DFT results

With r2SCAN+U, we obtain for terbium cobaltite (Pnma) (at 600 kelvin) a lattice thermal conductivity of 4.6 W/m·K, a lattice thermal conductivity κl in the absence of isotopic disorder of 4.6 W/m·K, a κL at 100 nm grain size of 3.5 W/m·K, a lattice component of thermal diffusivity of 1.2 mm²/s, a CV per unit volume of 3.71 MJ/(m³ K) and a Cv-weighted anharmonic phonon linewidth as % of frequency of 3.2.

With r2SCAN, we obtain for CuMnCr4S8 (F-43m) (at 300 K) (remark: metallic, and in good metals electrons carry most of the heat; the lattice part leaves out scattering by electrons, so may be too high) a lattice thermal conductivity of 14 W/m·K, a lattice thermal conductivity κl in the absence of isotopic disorder of 14 W/m·K, a κL at 100 nm grain size of 6.1 W/m·K, a lattice component of thermal diffusivity of 6.6 mm²/s, a CV per unit volume of 2.07 MJ/(m³ K) and a Cv-weighted anharmonic phonon linewidth as % of frequency of 0.78.

With r2SCAN+rVV10, we obtain for Ga2Mn2S5 (P-3m1) (at 300 kelvin) a κph ∥ a of 6.6 W/m·K, a κL along b of 6.6 W/m·K and a c-axis lattice thermal conductivity of 1.2 W/m·K.

With r2SCAN, we obtain for W2ZnCuO8 (P1) (at 600 kelvin) a lattice thermal conductivity of 2.4 W/m·K, a lattice thermal conductivity κl in the absence of isotopic disorder of 2.4 W/m·K, a κL at 100 nm grain size of 2.1 W/m·K, a lattice component of thermal diffusivity of 0.70 mm²/s, a CV per unit volume of 3.44 MJ/(m³ K) and a Cv-weighted anharmonic phonon linewidth as % of frequency of 5.2.